When As2 Ca1 P1 (P-1) is calculated with HSE06 hybrid DFT, the calculated E_gap is 0.19 eV.
When Na1 Nb2 O4 (Imm2) is calculated with r2SCAN meta-GGA, the calculated E_gap is 0.00 eV.
When O3 Si1 Zn1 (Pbca) is calculated with r²SCANh, the calculated E_gap is 5.22 eV.
When ordered AlSb0.75P0.25 (I-42m) is calculated with G0W0 with spin-orbit coupling, the calculated E_gap is 1.73 eV.
We ran r²SCAN0 on orthorhombic BaPbO3 and found that its calculated E_gap is 1.22 eV.
When O6 Ti1 Zr2 (P42/mnm) is calculated with r2SCAN meta-GGA, the calculated E_gap is 2.99 eV.
When Cd3Nb6O11 (P-3m1) (start: r²SCAN) is calculated with GW (G₀W₀@r²SCAN), the calculated E_gap is 1.01 eV.
We ran DD-r²SCANH with spin-orbit coupling on corundum-type In2O3 and found that its calculated E_gap is 3.62 eV. Experiment gives In2O3 (R-3c) a band gap of 3.0 eV (corundum type, approximate).